DFT results

At the LDA level, the Y$_{12}$Fe$_5$Pb (110) surface [Immm] shows a surface energy of 1.16 J/m².
At the r2SCAN level, the (10-12) surface of Pt3AlO2 [P-3m1] shows a surface energy of 1.61 J/m².
At the r2SCAN level, the MgCoNi (011) surface [Imma] shows a surface energy of 1.79 J/m².
At the r2SCAN level, the Nb$_2$VMn$_3$ (11$\bar{2}$3) surface [R$\bar{3}$m] shows a surface energy of 2.43 J/m².
According to r2SCAN, the LiBe$_4$H$_3$(BH$_4$)$_6$ (100) surface [P$\bar{4}$] (remark: perhaps lowered by a distortion) has a surface energy of 0.06 J/m².
At the r2SCAN level, the Re$_3$Fe$_4$Pd (0001) surface [P$\bar{6}$m2] shows a surface energy of 2.43 J/m².
At the r2SCAN level, the (12-32) surface of RbPO3 [R3m] shows a surface energy of 0.21 J/m².
At the PBEsol level, the Ti$_5$B$_4$S$_3$ (0001) surface [P$\bar{6}$m2] shows a surface energy of 2.01 J/m².
According to r2SCAN, the MnRhAl (112) surface [P4/mmm] has a surface energy of 1.93 J/m².
At the r2SCAN level, the YCuTe$_2$ (01$\bar{1}$3) surface [P3m1] shows a surface energy of 0.33 J/m².
According to r2SCAN, the Pb$_2$Ni$_2$O$_7$ (100) surface [Fd$\bar{3}$m] has a surface energy of 0.94 J/m².
According to r²SCAN+rVV10, the (100) surface of Ag3CuTeSe [I213] (remark: perhaps lowered by a distortion) has a surface energy of 0.54 J/m².
At the r2SCAN level, the (11-1) surface of Mn22RuB6 [Cm] shows a surface energy of 1.92 J/m².
According to r2SCAN, the Mn$_4$Ni$_3$Al (112) surface [Imm2] has a surface energy of 2.00 J/m².
According to r2SCAN, the (113) surface of Fe9Si [P4/mmm] has a surface energy of 2.51 J/m².
According to r2SCAN, the Mn$_2$Cu (015) surface [Immm] has a surface energy of 1.85 J/m².
According to r2SCAN, the LaPd$_5$ (0001) surface [P6/mmm] has a surface energy of 1.52 J/m².
At the r2SCAN level, the Tm$_3$B$_{49}$C$_7$ (101) surface [P1] (remark: may be polar) shows a surface energy of 2.74 J/m².
At the r2SCAN level, the CaNi$_3$GeO$_8$ (01$\bar{1}$8) surface [R$\bar{3}$m] shows a surface energy of 0.85 J/m².
According to r²SCAN+rVV10, the (0001) surface of HBO2 [P32] has a surface energy of 0.30 J/m².
At the r2SCAN level, the Na$_5$PI$_2$ (0001) surface [R$\bar{3}$m] shows a surface energy of 0.23 J/m².
According to r2SCAN, the (110) surface of HfFeNi4 [F-43m] has a surface energy of 2.37 J/m².
According to r2SCAN, the Mn$_{11}$CoGe$_4$ (100) surface [Pmm2] has a surface energy of 1.26 J/m².
At the r2SCAN level, the (31-1) surface of Ti2V3N5 [C2/m] shows a surface energy of 2.04 J/m².